First-principles data

* amorphous InGaZnO4 (cooled at 270 K/ps), In atom (bonded to 6 O; to 5 O without the defect; 2.63 Å from the defect) at interstitial H (charge -1; as a hydroxyl; nearest metals Zn at 2.6 Å, In at 2.6 Å, In at 2.7 Å, Ga at 3.0 Å and In at 3.4 Å): DFT (r2SCAN) (remark: not checked against measurements; a learned potential made the glass; metals trap two of the electrons, and in HSE06 such forms are almost never as stable as charge +1; without the cell's charged background, about 0.2 eV higher per unit of positive charge; with the core hole its sign may differ) initial-state indium 1s core-electron binding energy minus its mean value in the film without defects -0.41 eV, initial-state In 1s core-level binding energy shift relative to the same atom in the defect-free structure -0.30 eV